DFT results

the gas-phase dissociative ionization e⁻ + Ru(allyl)2(cod) → Ru(allyl)(cod)⁺ + allyl + 2 e⁻, cod: 1,5-cyclooctadiene | ωB97M-V//ωB97X-D3(BJ) (remark: not checked against measurements) | thermochemical threshold energy at 0 K 8.66 eV
the reaction BHF* → BF* + H* on Mo(111) | rev-vdW-DF2 (remark: this method missed its lab check) | activation barrier from the adsorbed reactant 0.18 eV
Mo2 N1 [I41/amd, No. 141], interstitial cobalt atom | RPBE on r²SCAN geometries (remark: not checked against measurements; the host's order may not be its lowest; the perfect host can distort, which makes this less sure; the ideal crystal is unstable in this method; a lower, rearranged form of the interstitial may be missing) | solution energy (against bulk Co) 2.48 eV
dissociation of the gas-phase dimer (TaF5)2 into two TaF5 monomers | ωB97M-V//ωB97X-D3(BJ) (remark: not checked against measurements) | bond dissociation energy at 0 K 1.21 eV
bare W(110), tetrakis(ethylmethylamido)hafnium adsorbed on a full inhibitor layer of pyridine (bound by pyridine → C5H4N* + ½ H2; 4.7 per nm²), less one molecule per cell,, 1.48 nm² cell | transition-state theory on rev-vdW-DF2//r²SCAN+rVV10 (remark: not checked against measurements; with estimated vibrations) | Arrhenius activation energy of molecular desorption (250 °C) 0.82 eV | log10 of the rate constant of molecular desorption in s⁻¹ (150 °C) 10.6 | log10 of the rate constant of molecular desorption in s⁻¹ (250 °C) 12.5
gas-phase reaction ZrCl4(SMe2) → ZrCl4 + Me2S | a collision-limit estimate on CCSD(T)//PBE0-D3(BJ) (remark: not checked against measurements) | log10 of an upper bound on the high-pressure rate constant in s⁻¹ (200 °C) 9.6 | log10 of an upper bound on the high-pressure rate constant in s⁻¹ (300 °C) 11.0 | log10 of an upper bound on the high-pressure rate constant in s⁻¹ (400 °C) 12.0
2H-phase MoSe2 (P63/mmc) with 12.5% substitution of Nb for Mo (dopant density 2.0×10²¹ cm⁻³), bulk layered compound, periodic impurities in the neutral charge state, lattice vectors from r2SCAN+rVV10 before doping, SOC off | LAK on r²SCAN+rVV10 geometries (remark: the same calculation in HSE06 missed its lab check; the sampled k-points may miss some valleys) | optical effective mass (undoped host with as many holes in jellium) 1.07 m_e | unscreened plasma energy (undoped host with as many holes in jellium) 1.61 eV
Rh1 Ti2 [I4/mmm, No. 139] | r²SCAN + Boltzmann transport (remark: this method missed its lab check) | phonon-limited resistivity at 295 K (along a) 8.07 μΩ cm | phonon-limited resistivity at 295 K (along c) 15.7 μΩ cm | phonon-limited resistivity at 295 K (averaged over directions) 9.63 μΩ cm